With HSE06, we obtain for BiCa2Cd2P2SbSr2 in Cm (lattice fixed to that of Sr2Ca2Mg2P2BiSb) a theoretical smallest direct gap of 0.933 eV. Calculations on AsAuC2Mo4 in P-6m2 with PET-OMat-S (machine-learned potential) yield a volume of 13.8 Å³/atom. With AM05, we obtain for Rh2ZnAl in P4/mmm a volume of 13.1 Å³/atom. With r2SCAN, we obtain for C2CrMoNbV in P4mm a volume of 11.5 Å³/atom. Calculations on titanium germanide (TiGe) in P-6m2 with MS-B86bl yield a volume of 21.7 Å³/atom. With evGW0@PBEsol, we obtain for AsF3 in Cmcm a theoretical band gap of 6.68 eV. With HSE06, we obtain for vanadium molybdenum oxide (V2MoO8) in Cmm2 (-2% [001] uniaxial strain) (remark: doubtful: it relaxed to a cell whose proportions differ from the given one's by over 8%) a theoretical smallest direct gap of 3.054 eV, an energy relative to the unstrained cell of 0.138 meV/atom and a uniaxial stress, positive in tension of -0.201 GPa. With r2SCAN, we obtain for La2AgAu in R-3m a density of 7.904 g/cm³, a mean distance to the nearest neighbour of 3.115 Å, a lattice constant a of 4.212 Å, a lattice constant c of 23.91 Å and a mean distance from the Ag site to its 6 nearest neighbours of 3.203 Å. With r2SCAN+D4, we obtain for strontium thorium chloride (SrThCl6) in R-3 a formation energy of -2.65 eV/atom. With HSE06, we obtain for intermetallic Mg2YAg3 in P4/mmm a density of states within about 0.2 eV of the Fermi level of 0.399 states/eV per atom. With rMS-RPBEl, we obtain for gold aluminum selenide (AuAlSe2) in C2/c a hole mass (harmonic mean over directions) of 0.469 m_e. With r2SCAN, we obtain for strontium ruthenium phosphide (SrRuP) in P4/nmm (-0.8% equibiaxial strain in (001)) (remark: without LO-TO splitting) a highest zone-center phonon frequency of 372 cm-1.